DFT results

Crystal, Symmetry, Case, experiment, Theory, Result
NaMnMoN3, Cc, -, -, HSE06, average volume per atom 14.3 Å^3/atom
orthorhombic LiNiSbO₄, "Imma, orthorhombic", -, -, r2SCAN, maximum atomic magnetic moment μ_max 1.64 Bohr magnetons; μ_0M_s 0.00 T; energy gain of the FM state over the most stable alternative spin configuration -8 meV per magnetic atom
tetragonal KCu₃O₄, "P4/mmm, tetragonal", -, -, r2SCANh, computed bandgap energy 1.69 eV
trigonal LiLaCu₂P₂, "P3̄m1, trigonal", -, -, r2SCAN, average volume per atom 16.2 Å^3/atom
cubic Y₂CrH₆, "Fm3̄m, cubic", -, -, PBE, average volume per atom 9.5 Å^3/atom
cubic perovskite BaMoO₃, "Pm3̄m, cubic", -, "density 7.079 g/cm³ (perovskite type, X-ray cell volume)", PBE, density 6.98 g/cc; energy relative to the most stable decomposition products 20 meV/atom; cohesive energy of the solid 5.90 eV/atom; density of states at the Fermi level 0.43 per eV per atom
La3TiVN6, I4mm, no spin, -, PBE, heat of formation -1.36 eV/atom
Cs2PdICl5, I4mm, -, -, r2SCAN+rVV10, density 4.15 g/cc; energy relative to the most stable decomposition products 24 meV/atom; cohesive energy of the solid 2.98 eV/atom